Computed values

Compound  Case  Functional  Remark  log10 uptake-rate ratio, Mo(110) vs. Cl-terminated HfO₂, at 150 °C  log10 uptake-rate ratio, Mo(110) vs. Cl-terminated HfO₂, at 250 °C  log10 uptake-rate ratio, Mo(110) vs. Cl-terminated HfO₂, at 350 °C
bare Mo(110) versus chlorinated monoclinic HfO2(-111), with 2.3 terminal Cl and 6.9 bridging Cl per nm²  initial uptake of bis(ethylbenzene)molybdenum with no inhibitor, precursor at 10 Pa  transition-state theory on optB88-vdW//r2SCAN+rVV10 (no better than guessing on published processes)  r2SCAN+rVV10 missed its lab check on sticking probabilities; first steps on ideal surfaces, not a film's selectivity; this approach missed its lab check on selectivity; uptake on Mo(110) may be too high; uptake on chlorinated HfO2 may be too low  10.4  9.3  8.5